DFT results

According to optB86b-vdW on r2SCAN geometries, dissolved Cr in V2N in P-31m (rich limits set by the pure elements or spontaneous vacancies, ignoring other compounds) (remark: the same calculation in r2SCAN missed its lab check) has an equilibrium activation energy Q for diffusion via V vacancies in the V-rich limit, measured from its lowest-energy site of 5.36 eV and an equilibrium activation energy Q for diffusion via V vacancies in the N-rich limit, measured from its lowest-energy site of 3.72 eV.